First-principles data

willemite-II Si3N4 in I-43d, compare: structure
functional: PBEsol against the same structure relaxed again
relative energy ΔE_PBEsol referenced to the lower-energy structure reported for the trial: 84 meV per atom

w-BN in P6₃mc, compare: structure
functional: PBEsol against the same structure relaxed again
relative energy ΔE_PBEsol referenced to the lower-energy structure reported for the trial: -12 meV per atom